Crystal & System & Functional & Remark & Cu-O distance in the transition state (breaking bond) [Å] & Zero-point correction to the forward barrier [eV] \\
\hline
reaction Cu(P(CH3)3)(acac)* → Cu(P(CH3)3)* + acac* on Al-terminated θ-CuAl2(001) precovered with 10.9 Al per nm² & 1.83 nm² cell, acac: acetylacetonate & rev-vdW-DF2 & the saddle has no imaginary mode on a rigid slab; an earlier saddle may be higher & 2.79 & -0.01 \\